Computed values

| Formula | Symmetry | Case | Method | Remark | Result |
|---|---|---|---|---|---|
| Mo$_4$Ir$_2$PtAg | Pmm2, orthorhombic | (001)-plane biaxial strain: +2.25% | optB88-vdW | - | D(E) averaged from about 0.2 eV below to about 0.2 eV above E$_F$ 0.619 states/eV per atom |
| ZrFeNi6 | P4/mmm | - | HISS | doubtful | atomic volume 12.3 Å³ per atom |
| In$_6$P$_4$AsSb | P3m1, trigonal | -3% biaxial (0001) strain at constant perpendicular cell length | DFT-PBEsol | - | E(ε) − E(0) 23.17 meV atom⁻¹; mean in-plane stress (negative in compression) -4.812 GPa |
| Pb$_3$HfMn$_2$O$_9$ | P$\bar{3}$m1, trigonal | - | PBEsol+U | - | magnetization M 0.00 μB/atom |
| C$_6$H$_{18}$Cr$_2$N$_{12}$ | R$\bar{3}$, rhombohedral | pressurized to 4 GPa | PBEsol+SOC | - | max. atomic spin moment m$_s$ 2.890 μB; highest atom-resolved orbital moment m$_L$ in absolute value 0.023 μB |
| BaCa$_4$Te$_3$Se$_2$ | Cm, monoclinic | - | PET-OMat-S (machine-learned potential) | - | atomic volume 32.4 Å³ per atom |
| C$_{22}$H$_{12}$N$_2$O$_2$S | P$\bar{1}$, triclinic | pressurized to 1 GPa | rev-vdW-DF2 | - | theoretical smallest valence-to-conduction band gap at the same k-point 0.814 eV |
| PbSnMg$_2$Se$_4$ | R3m, rhombohedral | - | PET-OMat-S (machine-learned potential) | - | B$_0$ 52 GPa |
| Ta$_2$Ru$_4$NiRh | P4/mmm, tetragonal | - | SevenNet-0 (machine-learned potential) | - | modulus of rigidity (Hill average) 38.97 GPa; E$_{VRH}$ 111.2 GPa; elastic stiffness c11 303.8 GPa; elastic stiffness c12 220.9 GPa; elastic stiffness c13 233.9 GPa; elastic stiffness c33 313.1 GPa |
| Ru4IrNiAl6 | P4mm, No. 99 | - | SevenNet-l3i5 (machine-learned potential) | - | lowest zone-center optical phonon frequency (negative if imaginary) 41.04 1/cm |
| CsTaF$_6$ (cesium hexafluorotantalate(V)) | R$\bar{3}$, rhombohedral | - | DFT-PBEsol | - | lattice parameter a 6.499 Å; mass density 3.363 g/cc; mean nearest-neighbour distance 2.048 Å |
| Ag$_3$Pd$_3$InSb | Imm2, orthorhombic | - | DFT (r2SCAN) | - | atomic volume 17.5 Å³ per atom |